Computed values

[r2SCAN] monoclinic HfO2(-111), starting from the bare surface, with 2 Br put in place of O at 0.8 per nm², recoil ejection of HfBr2 from the surface, HfBr2 kicked as a unit along the outward surface normal, shared ligands included, bound by 5 Hf-O and 3 Br-Hf bonds, Hf 1.98 Å below the topmost atom, 1.31 nm² supercell, T = 0 K: mean d_Hf-O to the surface prior to the kick = 2.12 angstrom, mean d_Br-Hf to the surface prior to the kick = 2.99 angstrom, mean hafnium-bromine bond length within the group before the kick = 2.91 angstrom, total Bader charge of the group before recoil = 1.26 e, Bader charge on the kicked Hf atom before the kick = 2.58 e, mean Bader charge on the bonded Hf neighbors before the kick = 2.59 e
[r2SCAN] Ga2O3 (amorphous), Ga atom (bonded to 5 O; 3.75 Å from the defect) at an O vacancy holding one H (charge -1; as H on metal; the missing O was bonded to 3 Ga; nearest metals Ga at 2.0 Å, Ga at 2.0 Å, Ga at 2.6 Å, Ga at 2.7 Å and Ga at 3.0 Å) (remark: not checked against measurements; a learned potential made the glass; metals trap two of the electrons; without the cell's charged background, about 0.2 eV higher per unit of positive charge; with the core hole its sign may differ): initial-state ΔBE(Ga 1s) vs. the Ga mean in the defect-free film = 0.07 eV, Ga 1s binding energy shift without final-state effects, relative to the same atom in the absence of the defect = 0.03 eV